Computed values

MS0 run on SnGe4C [No. 8], uniaxial strain ∥ [001]: -1.5%, transverse dimensions constant finished: DOS within ~0.2 eV of EF = 0.089 states/eV per atom
WC run on PbSiGe2 [No. 38], uniaxial strain ∥ [100]: -1.6% finished: DOS within ~0.2 eV of EF = 0.093 states/eV per atom
rSCAN run on TaTiCo2 [No. 123] finished: DOS within ~0.2 eV of EF = 1.323 states/eV per atom, Fermi velocity averaged over the Fermi surface = 3.127 10⁵ m/s
LDA run on Sr2TaO4 [No. 139], uniaxial strain ∥ [100]: +3%, transverse dimensions constant finished: DOS within ~0.2 eV of EF = 0.365 states/eV per atom
HSE03 run on CuAlOSe [No. 129], at p = 2 GPa finished: DOS within ~0.2 eV of EF = 0.133 states/eV per atom
LDA run on Ta2Ir5Co [Amm2], +1% biaxial strain in the (001) plane, other dimensions held finished: DOS within ~0.2 eV of EF = 0.502 states/eV per atom
r²SCAN run on LaAuSi [P63mc] finished: DOS within ~0.2 eV of EF = 0.405 states/eV per atom
r²SCAN+rVV10 run on rhenium ditelluride [No. 194] finished: DOS within ~0.2 eV of EF = 0.710 states/eV per atom
r²SCAN+rVV10 run on CrCu5 [No. 65] finished: DOS within ~0.2 eV of EF = 0.402 states/eV per atom, spin polarization near the Fermi level = -4.72 %, largest on-site spin moment = 3.575 μB
vdW-DF2 run on Sc5Ru4Ga [No. 123] (remark: doubtful) finished: DOS within ~0.2 eV of EF = 0.658 states/eV per atom
rMS-RPBEl run on Ta2AlC [No. 194], at p = 15 GPa finished: DOS within ~0.2 eV of EF = 0.301 states/eV per atom
LDA run on WC-type niobium nitride, sheared by +1.5% between the [1-100] and [0001] axes finished: DOS within ~0.2 eV of EF = 0.130 states/eV per atom